Simulation summary

Y3InN4 (space group R-3m), -0.8% uniaxial deformation along [0001] by SevenNet-l3i5 (machine-learned potential) => strain energy 0.685 meV atom⁻¹, σ (uniaxial, tension positive) -1.935 GPa